Formula, Case, Theory, Remark, avg. tail tilt vs. surface normal [deg]
bare MgO(100), "ordered monolayer of the thiol C4H10S (R-SH → RS* + H*, R = butyl, H* on a surface anion), 3.25 molecules per nm², 2 per cell", rev-vdW-DF2, "this kind of calculation missed its lab check; such tilts were far too large; protons moved, so the layer isn't quite the equation's product", 69
(0001) face of bare ruthenium, "ordered monolayer of the thiol C6HF5S (R-SH → RS* + ½ H2, R = pentafluorophenyl), 3.17 × 10¹⁴ molecules/cm², 2 per cell", rev-vdW-DF2, "this kind of calculation missed its lab check; such tilts were far too large; a ring has leant over, and binds through its carbons", 43
bare Ni(111), "ordered monolayer of the phosphonic acid C7H9O3P (R-PO(OH)2 → RPO3H* + ½ H2, R = benzyl), 3.85 molecules per nm², 2 per cell", rev-vdW-DF2, this kind of calculation missed its lab check; such tilts were far too large, 52.5
bare (10-10) surface of AlN, "ordered monolayer of the sulfonic acid C6H6O3S (R-SO3H → RSO3* + H*, R = phenyl, H* on a surface anion), 4.32 × 10¹⁴ molecules/cm², 2 per cell", rev-vdW-DF2, this kind of calculation missed its lab check; such tilts were far too large, 21
bare NiAl(110), "ordered monolayer of the amine C10H6F17N (R-NH2 → RNH2*, R = 1H,1H,2H,2H-perfluorodecyl), 2.47 molecules per nm², 2 per cell", rev-vdW-DF2, this kind of calculation missed its lab check; such tilts were far too large, 51.5
bare (10-10) surface of GaN, "ordered monolayer of the sulfonic acid C4H10O3S (R-SO3H → RSO3* + H*, R = butyl, H* on a surface anion), 4.06 × 10¹⁴ molecules/cm², 2 per cell", rev-vdW-DF2, this kind of calculation missed its lab check; such tilts were far too large, 31
bare RuAl(110), "ordered monolayer of the carboxylic acid C12H24O2 (R-COOH → RCOO* + ½ H2, R = undecyl), 5.32 molecules per nm², 2 per cell", rev-vdW-DF2, this kind of calculation missed its lab check; r2SCAN+rVV10's magnetism here may be an artefact; such tilts were far too large, 28
bare Cu(100), "ordered monolayer of the thiol C11H25NS (R-SH → RS* + ½ H2, R = 11-aminoundecyl), 4.51 molecules per nm², 2 per cell", rev-vdW-DF2, this kind of calculation missed its lab check; without the metal adatoms that real thiolates bind; such tilts were far too large, 36.5
bare monoclinic WO3(001), "ordered monolayer of C6H6O (R-OH → RO* + H*, R = phenyl, H* on a surface anion), 3.69 molecules per nm², 2 per cell", rev-vdW-DF2, "this kind of calculation missed its lab check; such tilts were far too large; protons moved, so the layer isn't quite the equation's product", 38
bare (100) surface of TiN, "ordered monolayer of the carboxylic acid C7H5F9O2 (R-COOH → RCOO* + ½ H2, R = 1H,1H,2H,2H-perfluorohexyl), 3.74 × 10¹⁴ molecules/cm², 2 per cell", rev-vdW-DF2, this kind of calculation missed its lab check; such tilts were far too large, 35.5
(110) face of bare tantalum, "ordered monolayer of the thiol C6H5F9S (R-SH → RS* + ½ H2, R = 1H,1H,2H,2H-perfluorohexyl), 3.72 × 10¹⁴ molecules/cm², 2 per cell", rev-vdW-DF2, this kind of calculation missed its lab check; such tilts were far too large, 35
(111) face of bare gold, "ordered monolayer of the phosphonic acid C12H11O3P (R-PO(OH)2 → RPO3H* + ½ H2, R = biphenyl-4-yl), 4.58 × 10¹⁴ molecules/cm², 2 per cell", rev-vdW-DF2, this kind of calculation missed its lab check; such tilts were far too large; without the herringbone reconstruction, 1